Calculated properties

At the r²SCAN with semicore states level, a Zn atom (bonded to 5 O at 1.96 to 2.26 Å) in amorphous 5:1:6 indium-gallium-zinc oxide (quenched, defect-free, sample ID 5) (remark: such values missed their lab check; a learned potential made the glass) shows a zinc-67 quadrupolar coupling C_Q of -23.2 MHz.

According to HSE06 on r²SCAN geometries, a Zn atom (bonded to 6 O; to 5 O without the defect; 2.62 Å from the defect) at interstitial H (charge -1; as a hydroxyl; nearest metals Zn at 2.4 Å, Zn at 2.5 Å, Zn at 2.5 Å, Zn at 2.6 Å and In at 3.0 Å) in a-InZnO (In:Zn = 2:1) (remark: such values missed their lab check; a learned potential made the glass; it may ionize in a larger cell; metals trap two of the electrons, and in HSE06 such forms are almost never as stable as charge +1) has a zinc-67 quadrupolar coupling C_Q of -15.5 MHz.

At the LAK on r²SCAN geometries level, a Zn atom (bonded to 3 O; to 4 O without the defect; 1.73 Å from the defect) at an O vacancy with one H 2.2 Å away (charge -1; as H on metal; the missing O was bonded to 2 In and 2 Ga; the metals nearest to the vacant site are In at 1.5 Å, Zn at 1.7 Å, In at 2.3 Å, Ga at 2.8 Å and Ga at 3.7 Å) in amorphous 4:2:3 indium-gallium-zinc oxide (remark: such values missed their lab check; a learned potential made the glass; metals trap two of the electrons, and in HSE06 such forms are almost never as stable as charge +1; the sign means little, as η is near 1) shows a zinc-67 quadrupolar coupling C_Q of 20.8 MHz.

According to HSE06 on r²SCAN geometries, a Zn atom (neighbours O at 1.99, 2.05 and 2.06 Å; H at 1.60 Å; nearest metal Zn at 2.70 Å; 1.6 Å from the defect) at an O vacancy holding two H (charge 0; as two H on metals; the missing O was bonded to 2 In and 2 Zn; nearest metals In at 2.2 Å, In at 2.2 Å, Zn at 2.4 Å, Zn at 3.1 Å and Zn at 3.1 Å) in amorphous In-Ga-Zn oxide (In:Ga:Zn = 2:1:3) (remark: such values missed their lab check; a learned potential made the glass) has a zinc-67 quadrupolar coupling C_Q of -23.1 MHz and an electric field gradient asymmetry parameter of 0.61.

According to HSE06 on r²SCAN geometries, a Zn atom (bonded to 4 O; 3.16 Å from the defect) at an O vacancy (charge 0; the missing O was bonded to 4 Zn; nearest metals Zn at 1.6 Å, Zn at 1.7 Å, Zn at 1.9 Å, Zn at 2.4 Å and Zn at 3.1 Å) in a-GaZnO (Ga:Zn = 1:5) (remark: such values missed their lab check; a learned potential made the glass; the sign means little, as η is near 1) has a zinc-67 quadrupolar coupling C_Q of -17.7 MHz.

At the r2SCAN level, a Zn atom (neighbours O at 1.91, 1.95, 1.98 and 2.02 Å; nearest metal Zn at 2.66 Å; 3.19 Å from the defect) at an O vacancy (charge +2; the missing O was bonded to 2 In and 2 Zn; nearest metals In at 2.2 Å, Zn at 2.2 Å, In at 2.4 Å, Zn at 2.5 Å and Zn at 3.2 Å) in amorphous In-Zn oxide (In:Zn = 1:5) (remark: such values missed their lab check; a learned potential made the glass; the structure isn't a minimum in HSE06) shows a zinc-67 quadrupolar coupling C_Q of 22.7 MHz and an electric field gradient asymmetry parameter of 0.57.

According to HSE06 on r²SCAN geometries, a Zn atom (bonded to 4 O; 2.91 Å from the defect) at interstitial H (charge +1; as a hydroxyl; nearest metals Zn at 2.3 Å, Zn at 2.5 Å, In at 2.6 Å, In at 2.9 Å and Zn at 2.9 Å) in a-InZnO (In:Zn = 1:3) (remark: such values missed their lab check; a learned potential made the glass; includes a lasting rearrangement of the glass; the sign means little, as η is near 1) has a zinc-67 quadrupolar coupling C_Q of -18.4 MHz.

At the r2SCAN level, a Zn atom (bonded to 4 O; 3.94 Å from the defect) at an O vacancy (charge +2; the missing O was bonded to 4 Zn; nearest metals Zn at 2.2 Å, Zn at 2.5 Å, Zn at 2.6 Å, Ga at 3.3 Å and Ga at 3.6 Å) in amorphous In-Ga-Zn oxide (In:Ga:Zn = 1:1:2) (remark: such values missed their lab check; a learned potential made the glass; the sign means little, as η is near 1) shows a zinc-67 quadrupolar coupling C_Q of 21.0 MHz and an electric field gradient asymmetry parameter of 0.92.

At the HSE06 on r²SCAN geometries level, a Zn atom (neighbours O at 1.99, 1.99, 2.01, 2.02 and 2.32 Å; nearest metal Zn at 3.02 Å; 2.21 Å from the defect) at interstitial H (charge +1; as a hydroxyl; nearest metals Zn at 2.2 Å, Ga at 2.5 Å, Zn at 2.5 Å, Zn at 2.9 Å and Ga at 3.0 Å) in a-GaZnO (Ga:Zn = 1:2) (remark: such values missed their lab check; a learned potential made the glass) shows a zinc-67 quadrupolar coupling C_Q of -8.1 MHz and an electric field gradient asymmetry parameter of 0.31.

At the HSE06 on r²SCAN geometries level, a Zn atom (bonded to 5 O; 3.82 Å from the defect) at an O vacancy (charge 0; the missing O was bonded to 2 In and 2 Zn; nearest metals In at 1.5 Å, Zn at 1.9 Å, Zn at 2.4 Å, In at 2.5 Å and Zn at 2.9 Å) in a-InZnO (In:Zn = 1:2) (remark: such values missed their lab check; a learned potential made the glass; includes a lasting rearrangement of the glass) shows a zinc-67 quadrupolar coupling C_Q of 8.5 MHz.

At the HSE06 on r²SCAN geometries level, a Zn atom (bonded to 4 O; 3.57 Å from the defect) at interstitial H (charge -1; as H on metal; nearest metals Zn at 1.6 Å, Zn at 1.9 Å, Zn at 2.7 Å, Ga at 2.9 Å and Zn at 3.3 Å) in amorphous 1:3:6 indium-gallium-zinc oxide (remark: such values missed their lab check; a learned potential made the glass; usually not the lowest form at this charge; includes a lasting rearrangement of the glass) shows a zinc-67 quadrupolar coupling C_Q of 34.9 MHz.

At the LAK on r²SCAN geometries level, a Zn atom (bonded to 4 O at 1.91 to 2.03 Å) in amorphous 1:2:1 indium-gallium-zinc oxide (quenched, defect-free, sample ID 8) (remark: such values missed their lab check; a learned potential made the glass) shows a zinc-67 quadrupolar coupling C_Q of 31.6 MHz.

At the r2SCAN level, a Zn atom (bonded to 4 O; to 5 O without the defect; 2.31 Å from the defect) at an O vacancy (charge +2; the missing O was bonded to 2 Ga and 2 Zn; nearest metals Ga at 2.1 Å, Zn at 2.2 Å, Zn at 2.3 Å, Ga at 2.4 Å and In at 3.4 Å) in amorphous InGaZnO4 (cooled at 3 K/ps) (remark: such values missed their lab check; a learned potential made the glass; the sign means little, as η is near 1) shows a zinc-67 quadrupolar coupling C_Q of -17.0 MHz and an electric field gradient asymmetry parameter of 0.90.

According to r2SCAN, a Zn atom (bonded to 5 O; to 4 O without the defect; 2.41 Å from the defect) at interstitial H (charge -1; as a hydroxyl; nearest metals Zn at 2.4 Å, Zn at 2.6 Å, Ga at 2.7 Å, In at 2.7 Å and In at 3.0 Å) in amorphous 3:2:1 indium-gallium-zinc oxide (remark: such values missed their lab check; a learned potential made the glass; metals trap two of the electrons, and in HSE06 such forms are almost never as stable as charge +1; includes a lasting rearrangement of the glass) has a zinc-67 quadrupolar coupling C_Q of 16.7 MHz and an electric field gradient asymmetry parameter of 0.82.

According to HSE06 on r²SCAN geometries, a Zn atom (bonded to 4 O; 3.88 Å from the defect) at an O vacancy with one H 3.9 Å away (charge -1; as H on metal; the missing O was bonded to 3 Ga; the metals nearest to the vacant site are Ga at 1.3 Å, Ga at 1.5 Å, Zn at 1.8 Å, Zn at 3.2 Å and Zn at 3.3 Å) in a-GaZnO (Ga:Zn = 1:1) (remark: such values missed their lab check; a learned potential made the glass; metals trap two of the electrons) has a zinc-67 quadrupolar coupling C_Q of 23.1 MHz.

At the HSE06 on r²SCAN geometries level, a Zn atom (bonded to 4 O; 3.34 Å from the defect) at an O vacancy holding one H (charge -1; as H on metal; the missing O was bonded to 2 Ga and 1 Zn; nearest metals Ga at 1.8 Å, Ga at 1.9 Å, Ga at 3.1 Å, Ga at 3.1 Å and Zn at 3.3 Å) in a-GaZnO (Ga:Zn = 2:1) (remark: such values missed their lab check; a learned potential made the glass; metals trap two of the electrons) shows a zinc-67 quadrupolar coupling C_Q of 13.5 MHz.

According to LAK on r²SCAN geometries, a Zn atom (bonded to 5 O at 1.99 to 2.29 Å) in amorphous 1:4:1 indium-gallium-zinc oxide (quenched, defect-free, sample ID 6) (remark: such values missed their lab check; a learned potential made the glass) has a zinc-67 quadrupolar coupling C_Q of 15.8 MHz.

At the LAK on r²SCAN geometries level, a Zn atom (bonded to 4 O at 1.88 to 2.18 Å) in a-InZnO (In:Zn = 1:1) (quenched, defect-free, sample ID 6) (remark: such values missed their lab check; a learned potential made the glass) shows a zinc-67 quadrupolar coupling C_Q of 35.1 MHz.

According to HSE06 on r²SCAN geometries, a Zn atom (bonded to 4 O; 3.13 Å from the defect) at an O vacancy (charge +2; the missing O was bonded to 3 In and 1 Zn; nearest metals Zn at 2.1 Å, In at 2.5 Å, In at 2.6 Å, In at 2.8 Å and Zn at 3.1 Å) in amorphous 5:1:3 indium-gallium-zinc oxide (remark: such values missed their lab check; a learned potential made the glass; includes a lasting rearrangement of the glass) has a zinc-67 quadrupolar coupling C_Q of -6.0 MHz.

At the r2SCAN level, a Zn atom (bonded to 3 O; to 4 O without the defect; 3.59 Å from the defect) at interstitial H (charge -1; as a hydroxyl; nearest metals Ga at 2.3 Å, In at 2.7 Å, In at 2.8 Å, In at 3.1 Å and Ga at 3.2 Å) in amorphous 2:3:1 indium-gallium-zinc oxide (remark: such values missed their lab check; a learned potential made the glass; it may ionize in a larger cell; metals trap two of the electrons, and in HSE06 such forms are almost never as stable as charge +1) shows a zinc-67 quadrupolar coupling C_Q of 51.4 MHz and an electric field gradient asymmetry parameter of 0.11.

At the r2SCAN level, a Zn atom (bonded to 4 O; 3.63 Å from the defect) at an O vacancy (charge +2; the missing O was bonded to 3 In and 1 Zn; nearest metals Zn at 2.0 Å, In at 2.2 Å, In at 2.6 Å, Zn at 2.8 Å and In at 3.2 Å) in amorphous In-Ga-Zn oxide (In:Ga:Zn = 2:1:2) (remark: such values missed their lab check; a learned potential made the glass; the sign means little, as η is near 1) shows a zinc-67 quadrupolar coupling C_Q of 20.9 MHz and an electric field gradient asymmetry parameter of 0.99.